First-principles data

We ran HSE06 on a neutral $\mathrm{V_{As}}$ center (site 3 of 3) in Ga$_{3}$In$_{3}$N$_{2}$As$_{4}$ in Cm (36 atoms per supercell, pure elements as reference) (remark: doubtful: it includes the strain energy of another functional's geometry) and found that its formation enthalpy is 3.1 eV.
We ran r2SCAN on Ba2LaFeO6 in Fm-3m (remark: not the ground state) and found that its largest on-site spin moment is 2.561 μB.
We ran r2SCAN+SOC on AgPd$_{5}$ in C2/m and found that its density of states within about 0.4 eV of the Fermi energy is 1.389 states/eV per atom.
When a (1 0 0)-oriented MgCs$_{2}$Br$_{4}$ surface in I4/mmm (5.4 Å slab) is calculated with PET-MAD-S 1.6 (machine-learned potential), the surface formation energy is 0.2 J/m2.
When In$_{6}$Ni$_{3}$Pd in P3m1 is calculated with r2SCAN+rVV10 (remark: doubtful: it includes the strain energy of another functional's geometry), the enthalpy of formation is -0.3 eV per atom.
We ran HSE06 on a neutral $\mathrm{Rh_{Hf}}$ center in RhHfGe in P31m (27-atom supercell) and found that its density of states within about 0.4 eV of the Fermi energy is 0.382 states/eV per atom.
We ran r2SCAN on a (100) film of CuGa2AsTe2 (about 10 Å thick (on the ordered crystal's own axes)) and found that its EA is 4.0 eV.
We ran LDA on a $\mathrm{Pd_{Pt}}$ center in PtBa$_{2}$LiO$_{6}$ in Fm-3m (substituted fraction x = 1/4) (remark: doubtful: it includes the strain energy of another functional's geometry) and found that its substitutional energy is 1.9 eV.
We ran PBEsol on Co4Pd3 in Immm and found that its density of states within about 0.2 eV of the Fermi energy is 0.965 states/eV per atom, its spin polarization ratio near the Fermi energy is -64.34 % and its largest on-site spin moment is 1.879 μB.
We ran HSE06 on a (11-20)-oriented Be$_{2}$LiNaP$_{2}$ surface in P-3m1 (9.1 Å slab) and found that its EA is 2.9 eV.
We ran r2SCAN on a neutral $\mathrm{V_{Be}}$ center (site 2 of 4) in Zn$_{3}$CdBe$_{4}$Te$_{8}$ in P3m1 (48 atoms per supercell, pure elements as reference) and found that its formation enthalpy is 2.2 eV.
We ran BLYP on Ag2ZnBr4 in P-42m and found that its enthalpy of formation is -0.8 eV per atom.